DFT results

second transition state in the aqueous cleavage of the Si-N bond of SiF2-NH in the ring SiF2NH(SiH2NH)2 (a cluster model of silicon nitride) by HF with H3O⁺, 3 further explicit waters, etchant at 1 mol/L, its parts already together, associative path; at this point: 2 H transfers | B3LYP-D4/C-PCM | length of the Si–N bond to the leaving group: 1.805 angstrom | imaginary frequency magnitude: 945 cm⁻¹
bare a-InGaZnO4, surface Zn atom (bonded to 3 O, and to N of the adsorbate; 1.2 Å below the adsorbate-free surface's top heavy atom) beside reacted Ti(NMe2)4 (split into C6H18N3Ti (on O and Zn) and C2H6N (on Ga)), coverage 0.86 per nm² | PBEsol ΔSCF on r²SCAN+rVV10 geometries (remark: its lab check passed, but had no case like this; one small patch, and a learned potential made the glass; its calibration, in a metal, may not carry over; other products may be lower) | Zn 2p3/2 core-level binding energy (CLBE, from the surface's pre-adsorption vacuum level, aligned to one measured peak): 1027.33 eV